Simulation summary

crystal & theory & specific interfacial energy [J m-2] \\
\hline
ZnS(110) with a Mo3Si overlayer & DFT (r2SCAN) & 1.63 \\
SiGe(110) with a TaPt3 overlayer & DFT (r2SCAN) & 0.61 \\
Ga2AsP(001) with a TaNi3 overlayer & DFT (r2SCAN) & 0.92 \\
InP(001) with a LaSi overlayer & DFT (r2SCAN) & -0.94 \\
PdSn3 on GaN(0001) & DFT (r2SCAN) & 1.33 \\
AlGaN2(0001) with a TaPt2 overlayer & DFT (r2SCAN) & 1.94 \\
Si(110) with a Mo3Si overlayer & DFT (r2SCAN) & 1.28 \\
diamond(001) with a ScPd2Ga overlayer & DFT (r2SCAN) & 4.29 \\
AlN(0001) with a HfSn overlayer & DFT (r2SCAN) & 1.74 \\
Ge(110) with a TaS2 overlayer & DFT (r2SCAN) & 0.71 \\
ZnO(000-1) with a ZrOs overlayer & DFT (r2SCAN) & -1.22 \\
AlP(110) with a NiSi2 overlayer & DFT (r2SCAN) & 1.12 \\
F-terminated diamond(111) with a WN overlayer & DFT (r2SCAN) & -6.16 \\
β-Ga2O3(-201) with a Ca5Sb3 overlayer & DFT (r2SCAN) & -1.37 \\
InAlAs2(001) with a ScPd3 overlayer & DFT (r2SCAN) & 0.55 \\
V3Si on GaAs(110) & DFT (r2SCAN) & 1.06 \\
RhSi on ZnS(110) & DFT (r2SCAN) & 1.61 \\
VB on 6H-SiC(000-1) & DFT (r2SCAN) & 3.14 \\
GaN(000-1) with an AuAl2 overlayer & DFT (r2SCAN) & 0.99 \\
ZnS(001) with a WN overlayer & DFT (r2SCAN) & -0.60 \\
AlN(000-1) with a NbCr2 overlayer & DFT (r2SCAN) & 2.67 \\
Y3Si5 on Si(111), with segregated H & DFT (r2SCAN) & 0.05 \\
H-terminated diamond(110) with a Cr3Ge overlayer & DFT (r2SCAN) & 0.74 \\
Ga2AsSb(001) with a TiAl3 overlayer & DFT (r2SCAN) & 1.10 \\